Calculations on As2 Br2 Se1 Te1 in Pm with rVV10 yield a lowest optical phonon at the zone centre (negative if imaginary) of 57.91 cm⁻¹.
With PBEsol+U, we obtain for Cs3ReO4 in I-42m a hole mass (harmonic mean over directions) of 3.232 m_e.
With PET-OMAD-S (machine-learned potential), we obtain for CaScAuSe3 in P21/m a shear modulus (Hill average) of 21.58 GPa, a Young's modulus (Hill average) of 56.96 GPa, a Poisson's ratio (Hill average) of 0.320, a longitudinal speed of sound in a polycrystal of 3.520 km/s, a transverse speed of sound in a polycrystal of 1.812 km/s and an elastic Debye temperature of 216.1 K.
Calculations on Ga1 In3 N6 Y2 in P4mm (at 5 GPa) with HLE17 yield a density of states within about 0.4 eV of the Fermi level of 0.207 states/eV per atom.
With rev-vdW-DF2, we obtain for WMo in Fd-3m a Poisson's ratio (Hill average) of 0.295, a longitudinal speed of sound in a polycrystal of 5.681 km/s, a transverse speed of sound in a polycrystal of 3.063 km/s and an elastic Debye temperature of 405.2 K.
With HSE06, we obtain for Mo1 Se1 Sn1 Te3 in P6̄m2 a theoretical band gap of 0.00 eV.
Calculations on Be1 Hg3 Te4 in I4̄2m with PBE0 yield a theoretical band gap of 1.39 eV.
With EAM (force field), we obtain for Fe1 Ni1 Pd1 Pt1 in Pmm2 (-1.2% biaxial strain in the (100) plane) a volume of 12.8 Å³/atom.
Calculations on Co3 Pd5 in P4/mmm (-1.5% biaxial strain in the (001) plane) with LDA yield an energy relative to the unstrained cell of 5.095 meV/atom and a mean in-plane stress, positive in tension of -4.614 GPa.
With HSE06, we obtain for Si4 V1 in Im3̄m a theoretical band gap of 0.00 eV.
Calculations on Mo3 Ni2 O8 in P6₃mc (-1% uniaxial strain along [0001]) with PBEsol (remark: doubtful: a label or description may not fit the structure that was computed) yield a volume of 10.9 Å³/atom.
Calculations on Y3Ru2Al in P4/mmm (on the lattice of Y3Ru2In) with r2SCAN yield a theoretical band gap of 0.00 eV.